Compound	Space group	System	Functional	Remark	Result
GaAl7N8	Cm	B on Ga's site, an ordered alloy	DFT-r2SCAN	-	B dopant offset from the lattice site at q = +1 0.51 angstrom
monoclinic gallia	-	Be–Li complex (Be_{Ga}–Li_{Ga}), most stable geometry for each charge state	DFT-HSE06	not checked against measurements	relaxation volume in charge state -1 with the Fermi level at the valence band maximum 0.6 Å³; relaxation volume at charge -1, Fermi level at the bottom of the conduction band -6.8 Å³; linear strain dependence of the formation energy under in-plane biaxial tension on (001), defect charge -1, Fermi level pinned at the valence band edge -5 meV/%; rate of change of formation energy with axial tensile strain, stress applied along [100] only, charge -1, electron chemical potential at the valence band maximum 9 meV/%
gallium(III) nitride (GaN)	-	Al–B complex (Al_{Ga}–B_{Ga}), charge +1, Cs symmetry, local vibrational mode: the highest of 10 found about its light atoms	DFT-r2SCAN	further local modes may be missing	kinetic energy distribution (KED) fraction for the B atom in the defect 0.67; proportion of the vibrational mode's kinetic energy carried by an N neighbour 1.53 Å away from the B of the defect (greater share of 2 such neighbours) 0.14; fraction of the mode's kinetic energy on an N atom 1.53 Å from the defect's B (smaller fraction of 2 such atoms) 0.12; fraction of the mode's kinetic energy on one N atom 1.54 Å from the defect B atom 0.02; vibration angle of the defect's B atom with respect to the c-axis 90 °
ordered Hf₀.₅Zr₀.₅O₂	Pc, monoclinic	Si–W complex (Si_{Hf}–W_{Hf}), polar orthorhombic phase, Hf and Zr in alternate (001) planes, charge +1, spin 1/2, about C1 symmetry, nucleus: Zr with 7 O at 2.05 to 2.26 Å, 3.38 Å from the atom with the most spin	r2SCAN on HSE06 geometries	hardly checked against measurements for such a metal; the isotropic part is numerically unsure by about 3 MHz; the isotropic part lacks core polarization; in a test radical the isotropic part was over 25% off the all-electron value	isotropic hyperfine parameter a for zirconium-91 -17.2 MHz
SiOₓ (amorphous, x = 1.75, cell formula Si₄₀O₇₀)	-	one N2 molecule, at one cell's bottleneck, in a ring of 7 Si and 6 O atoms, centred 2.38 Å from the nearest atom of the undisturbed glass, closest contact N to O 2.63 Å	r2SCAN+rVV10	not checked against measurements; the glass is a bond-switching model	percolation barrier for permeation through the glass, measured from the free gas 0.45 eV; energy barrier for diffusion along the easiest path through the glass (highest point minus lowest-energy site) 0.74 eV; ZPE-corrected minus uncorrected permeation barrier 0.05 eV
tetragonal germanium oxide	-	Co interstitial (Coᵢ)	DFT-r2SCAN	-	Q_Bader(Co), q = +3 1.42 e; Q_Bader(Co), q = +2 1.14 e; Q_Bader(Co), q = +1 0.90 e
amorphous phase of Y₂O₃	-	one H2 molecule, lowest-energy site in one cell, centered 2.44 Å from the nearest atom of the pristine glass, shortest contact H–O 2.27 Å	r2SCAN+rVV10	not checked against measurements; a learned potential made the glass; for the intact gas, which may also react with the glass	dissolution energy (referenced to the free gas, negative if favorable) -0.01 eV; zero-point energy (ZPE) contribution to the energy of solution 0.13 eV
missing arsenic atom near the interface of In₀.₅Ga₀.₅As coherently grown on InP(001)	-	0.8 Å from interface 1 on the In₀.₅Ga₀.₅As side	DFT-HSE06	one site in one model; one charge is only metastable; this method missed its lab check	+3/+2 CTL relative to the In₀.₅Ga₀.₅As VBM -0.04 eV; +3/+1 CTL relative to the In₀.₅Ga₀.₅As VBM -0.27 eV; +2/+1 CTL relative to the In₀.₅Ga₀.₅As VBM -0.50 eV; +1/0 CTL relative to the In₀.₅Ga₀.₅As VBM 0.69 eV; +1/-1 CTL relative to the In₀.₅Ga₀.₅As VBM 0.63 eV; 0/-1 CTL relative to the In₀.₅Ga₀.₅As VBM 0.57 eV
MeOH adsorbed on α-quartz SiO2(0001) with 9.7 F per nm²	-	molecular adsorbate, areal density 0.70 nm⁻²	r2SCAN+rVV10	-	shortest bond from adsorbate O to surface Si 2.11 angstrom; shortest O-H···F hydrogen bond length, from adsorbate H to acceptor F 1.98 angstrom; largest change in d(C–O) from the free to the adsorbed molecule 0.022 angstrom; largest change in d(C–H) from the free to the adsorbed molecule -0.009 angstrom; largest change in d(O–H) from the free to the adsorbed molecule 0.007 angstrom
5-coordinated surface site of GaF₃ (011̄2)	-	reaction GaH* + F* + SiH4(g) → GaH2* + SiH3F(g) at a top Ga atom (originally bonded to 5 F), 2.01 nm² supercell	r2SCAN+rVV10	not checked against measurements; a state may be metastable	ΔE_uptake of the ligand 0.25 eV
amorphous indium zinc oxide with an atomic In:Zn ratio of 1:3	-	O atom (bonded to 4 Zn; 3.40 Å from the defect) at an O vacancy (charge 0; the missing O was bonded to 2 In and 2 Zn; nearest metals Zn at 1.8 Å, In at 2.2 Å, In at 2.2 Å, Zn at 2.4 Å and Zn at 3.1 Å)	DFT-r2SCAN	not checked against measurements; a learned potential made the glass; it may ionize in a larger cell; with the core hole its sign may differ	initial-state O 1s core-level binding energy shift relative to the O average in the defect-free film 0.07 eV; initial-state O 1s core-level binding energy shift relative to the same atom in the defect-free structure -0.01 eV
hafnium orthosilicate (HfSiO₄)	I4₁/amd, tetragonal	F–N complex (F_{O}–N_{O}), charge 0, atom: F with 1 Si at 1.72 Å and 2 Hf at 2.20 to 2.60 Å, part of the defect	PBEsol ΔSCF on r2SCAN geometries	such values missed their lab check, which had only other elements	F 1s XPS chemical shift vs. F on the O site (q = +1) -0.91 eV